Simulation summary

Be1 K1 O9 P3 [#19]
functional: r2SCAN
K-projected mean phonon frequency: 108 cm-1
Be-projected mean phonon frequency: 667 cm-1
P-projected mean phonon frequency: 645 cm-1
O-projected mean phonon frequency: 539 cm-1

MgCd3Te4 [I-42m]
functional: r2SCAN+rVV10
Mg-projected mean phonon frequency: 229 cm-1
Cd-projected mean phonon frequency: 95 cm-1
Te-projected mean phonon frequency: 104 cm-1